First-principles data

cubic Mo in Im-3m, #229, Ni_Mo + O_i defect complex, pair at 1.95 Å in a cell of 108 lattice sites, no bridging host atoms, 5 Mo in the first shell of O by RPBE on rescaled r²SCAN geometries (remark: not checked against measurements; the interaction reaches far, so further shells and periodic images may matter) -> Eb (positive if bound) 1.009 eV
cubic Ir in Fm-3m, #225, F-O pair (both atoms off-center substitutionals on Ir sites), 108-atom supercell, d(F–O) = 4.32 Å, site separation 4.72 Å, no common host neighbours, F coordinated by 3 Ir, O by 3 Ir by r²SCAN (remark: this method missed its lab check on indium's pairs in Cu and Ag; may include binding to the vacancies beside the guests; the interaction reaches far, so further shells and periodic images may matter) -> Eb (positive if bound) 0.144 eV
one Sc atom on suspended single-layer 1H-WS2 with a vacancy cluster of one W plus its six nearest-neighbour S atoms by HSE06+rVV10 on r²SCAN+rVV10 geometries (remark: the same calculation in r2SCAN+rVV10 missed its lab check; the empty opening is metastable) -> Eb at the lowest-energy site, relative to the free atom (positive = bound) 7.52 eV, transition-state energy relative to the isolated atom, for passage through the sheet -7.49 eV, most favorable site energy, adatom on the perfect sheet as reference -6.09 eV, energy difference between the penetration transition state and an adatom on the pristine sheet, positive if the transition state is higher -6.06 eV
cubic Cu in Fm-3m, #225, Ir_Cu + O_i defect complex, 108-site supercell, pair separation 4.07 Å, 1 common host neighbor, O coordinated by 6 Cu by r²SCAN (remark: not checked against measurements) -> Eb (positive if bound) -0.004 eV
cubic RuAl in Pm-3m, #221, N_i–N_i defect pair, CsCl-type host, 108-site supercell, N–N distance 2.43 Å, 1 host neighbour shared, environment of each N 2 Al + 2 Ru by r²SCAN (remark: not checked against measurements) -> Eb (positive if bound) -0.670 eV
lone lead atom on a free-standing one-layer 1H-MoS2 membrane with a small pore of two neighbouring missing S columns by r²SCAN+rVV10 (remark: this method missed its lab check) -> Eb at the lowest-energy site, relative to the free atom (positive = bound) 3.51 eV, transition-state energy relative to the isolated atom, for passage through the sheet -0.10 eV, energy change on moving one Pb atom from the bulk to its most stable site -0.41 eV, transition-state energy for passing through the sheet, relative to bulk Pb 3.00 eV, most favorable site energy, adatom on the perfect sheet as reference -2.39 eV, energy difference between the penetration transition state and an adatom on the pristine sheet, positive if the transition state is higher 1.02 eV
one Ca atom on free-standing monolayer 1H-MoTe2 with one Mo vacancy by HSE06+rVV10 on r²SCAN+rVV10 geometries (remark: the same calculation in r2SCAN+rVV10 missed its lab check) -> Eb at the lowest-energy site, relative to the free atom (positive = bound) 5.05 eV, transition-state energy relative to the isolated atom, for passage through the sheet -2.52 eV, most favorable site energy, adatom on the perfect sheet as reference -3.66 eV, energy difference between the penetration transition state and an adatom on the pristine sheet, positive if the transition state is higher -1.13 eV
elemental ruthenium (Ru) in No. 194, pair of an off-centre F in a vacant Ru site and a substitutional S on the Ru site, cell with 96 lattice sites, actual separation 2.53 Å, nominal site separation 2.71 Å, no bridging host atom, F 3-fold coordinated to Ru by RPBE on rescaled r²SCAN geometries (remark: the same calculation in r2SCAN missed its lab check on indium's pairs in Cu and Ag; may include binding to the vacancy beside F; the interaction reaches far, so further shells and periodic images may matter) -> Eb (positive if bound) 1.212 eV
one V atom on free-standing monolayer 1H-MoTe2 with one Mo vacancy by RPBE on r²SCAN+rVV10 geometries (remark: the same calculation in r2SCAN+rVV10 missed its lab check) -> Eb at the lowest-energy site, relative to the free atom (positive = bound) 8.47 eV, transition-state energy relative to the isolated atom, for passage through the sheet -2.20 eV, most favorable site energy, adatom on the perfect sheet as reference -7.00 eV, energy difference between the penetration transition state and an adatom on the pristine sheet, positive if the transition state is higher -0.73 eV
orthorhombic NiSi in Pnma, #62, N-O pair (both atoms off-center substitutionals on Ni sites), MnP-type structure, 96-site supercell, pair separation 4.03 Å (ideal site separation 2.69 Å), no shared host neighbours, N coordinated by 3 Si and 1 Ni, O by 3 Si by RPBE on rescaled r²SCAN geometries (remark: not checked against measurements; may include binding to the vacancies beside the guests; the interaction reaches far, so further shells and periodic images may matter) -> Eb (positive if bound) -0.084 eV